Simulation summary

Ag16Cd8PdSi7O32 (space group P1, no. 1)
functional: r²SCAN
density: 6.64 g/cm³
energy above competing phases: 94 meV/atom
cohesive energy: 4.17 eV/atom

lautite (CuAsS) (space group Pnma, no. 62)
functional: r2SCAN+rVV10
shear modulus: 34 GPa
Young's modulus: 90 GPa

CuHg2AlS4 (space group I-4, no. 82)
functional: r²SCAN
electronic permittivity by r2SCAN: 8.17

tetragonal Sr2NiMoO6, (101) slab
functional: r²SCAN
remark: with the H2O split
adsorption energy of H2O on a metal or metalloid ion: -1.62 eV
adsorption energy of H2O on a metal or metalloid ion less that of NH3: -0.63 eV

BiPd2Te2 (space group P63/mmc, no. 194)
functional: r2SCAN+rVV10
shear modulus: 22 GPa
Young's modulus: 58 GPa

Zr2Ni2GaSb (space group R3m)
functional: r2SCAN+rVV10
calculated least direct gap: 0.65 eV

La3Mg7Sn4 (space group C2/m, no. 12)
functional: r2SCAN+rVV10
calculated band gap: 0.00 eV

ordered Hf0.8Zr0.2N (space group R-3m, no. 166)
functional: r²SCAN
net moment: 0.00 μB/atom

Ti4SiN2 (space group P63/mmc, no. 194)
functional: r²SCAN
energy of formation: -1.33 eV/atom

SrNi4O8 (space group R-3m, no. 166), (0001) slab
functional: band alignment (HSE06, as a correction to r2SCAN+U)
remark: about 3.3 eV less on a face of like energy
barrier for electrons from GaAs by HSE06: 2.37 eV

CuC32N8F16 (space group P-1)
functional: r²SCAN
energy of formation: -0.45 eV/atom

Y2GeO2 (space group I4/mmm, no. 139)
functional: r2SCAN+rVV10
energy of formation: -2.71 eV/atom

Lu8Y7MoO24 (space group P-3m1), (11-21) surface
functional: r²SCAN
remark: may be polar
surface energy: 1.39 J/m2

Zr3TiO (space group Pm-3m)
functional: r2SCAN+rVV10
shear modulus: 77 GPa
Young's modulus: 195 GPa

CrMo7Br16Cl8 (space group Cm, no. 8)
functional: r2SCAN+U+rVV10
calculated band gap with spin-orbit coupling: 2.05 eV

Sr16Mn8O29 (space group P1, no. 1)
functional: r2SCAN+U
net moment: 0.00 μB/atom